At the PBEsol on HSE06 geometries level, La on Zr's site next to Ta on Zr's site in monoclinic ZrO2 [P21/c] (charge -1, spin 1/2, about C1 symmetry, nucleus: Zr with 7 O at 2.05 to 2.27 Å, 3.41 Å from the atom with the most spin) (remark: hardly checked against measurements for such a metal; the isotropic part lacks core polarization) shows an axial ⁹¹Zr hyperfine coupling b (A∥ = a + 2b) of 0.74 MHz.